Simulation summary

GGA-PBE run on Al2TaNbN4O2 (space group P1), neutral nitrogen vacancy (V_N) (site 4 of 4), simulation box of 30 atoms (remark: doubtful) finished: largest local spin magnetic moment μ_spin = 0.197 μB
PET-OMAD-S (machine-learned potential) run on Sn5Si3 (space group P-43m) finished: Voigt–Reuss–Hill shear modulus = 23.91 GPa, E_Hill = 62.09 GPa, highest phonon frequency at q = 0 for the cell used in the calculation = 323.4 cm-1, ΔE_mix vs. Fd-3m Si and Fd-3m Sn = 128.0 meV/atom
GGA-PBEsol run on fcc ruthenium metal, (111) facet, 8.8-Å-thick slab finished: density of electronic states g(E) within roughly 0.2 eV on either side of the Fermi level = 1.706 states/eV per atom
r²SCAN run on HfZrTiN3 (space group P3m1), (11-20) facet, 9.4-Å-thick slab finished: density of electronic states g(E) within roughly 0.2 eV on either side of the Fermi level = 0.378 states/eV per atom